Calculated properties

Task: estimate the LMBJ result for tetragonal Na₂ZnSnSe₄ (space group No. 121) (remark: doubtful).
Answer: average electron effective mass 0.64 mₑ

Task: estimate the DFT-r2SCAN result for Ti3Pt2NiSi3 (space group P3m1) (-1% uniaxial strain along [11-20]) (remark: doubtful).
Answer: average electron effective mass 1.95 mₑ

Task: estimate the DFT-r2SCAN result for trigonal La₂STeH₂ (space group No. 164) (+2% [11̄00] uniaxial strain).
Answer: average electron effective mass 0.39 mₑ

Q: What does DFT-r2SCAN give for chalcopyrite AgGaS2 (space group I-42d) (-1.6% biaxial strain in the (110) plane)?
A: The average electron effective mass is 0.18 mₑ.

Q: What does DFT (LDA) give for cubic CsNa₂Sb (space group No. 225)?
A: The average electron effective mass is 0.24 mₑ.

Task: estimate the DFT (LDA) result for triclinic C₆H₂B₂Cl₂O₄ (space group No. 2) (at 2 gigapascals).
Answer: average electron effective mass 1.57 mₑ

Task: estimate the DFT-PBEsol result for orthorhombic germanium diselenide (GeSe₂) (space group No. 43).
Answer: average electron effective mass 0.92 mₑ

Q: What does rMGGAC give for Sr2CN2H2 (space group P-3m1)?
A: The average electron effective mass is 0.97 mₑ.